Simulation summary

With PBEsol, we obtain for Sn substituting for Bi in InBi (space group P4/nmm) (25% Sn) a DOS near EF (about ±0.4 eV) of 0.446 states/eV per atom. With LDA, we obtain for the neutral Mg vacancy (V_{Mg}) (next to 8 Mg and 4 Sn) in Mg2Sn (space group P-62m) (36-atom cell) a DOS near EF (about ±0.4 eV) of 0.422 states/eV per atom. With PBE, we obtain for the neutral C vacancy (V_{C}) (site 2 of 3) in GeSi8C3 (space group Cm) (36-atom cell) a maximum atomic displacement in the host lattice of 0.563 Å. Calculations on TaWMo2 (110) (space group Fm-3m) (9.0 Å film) with PBEsol yield a ⟨dNN⟩ of 2.669 Å, a distance between the top and bottom atomic planes of the slab of 6.659 Å and a shortest interatomic distance of 2.629 Å. Calculations on Ca3S2Se (space group P-6m2) with r2SCAN yield a formation enthalpy of -2.33 eV atom⁻¹. With PET-MAD-S 1.6 (machine-learned potential), we obtain for MoPt (space group Pmma) a mean atomic volume of 15.1 Å³/atom. Calculations on the (110) surface of Ni2MnIn (space group Fm-3m) (8.6 Å film) with LDA yield a surface formation energy of 1.98 J/m2. With PBEsol, we obtain for Mo substituting for V in CaV2O6 (space group C2/m) (25% Mo) a total magnetization of the cell of 1 Bohr magnetons and a max. atomic spin moment ms of 0.182 Bohr magnetons. Calculations on Cr3S4-type FeTi2S4 (space group C2/m) with PBE yield a mean atomic volume of 16.3 Å³/atom. Experimentally, Al0.5In0.5N (alloy, wurtzite, P63mc) has an optical gap of 2.56 eV (film, sputtered on sapphire, degenerate n-type 10^20-10^21 cm-3, Burstein-Moss shifted). With HSE06@PBE, we obtain for the (11-20) surface of InAlN2 (space group P3m1) (10.0 Å film) a calculated Eg (direct) of 1.957 eV. Calculations on the (100) surface of MgZn4S5 (space group I-4) (17.1 Å film) with PBE yield a VBM depth below vacuum of 6.01 eV. As measured, AlN (P63mc) has a band gap of 6.28 eV (hexagonal, 0 K). With PBE, we obtain for wurtzite AlN (space group P6_3mc) a calculated Eg (direct) of 4.003 eV.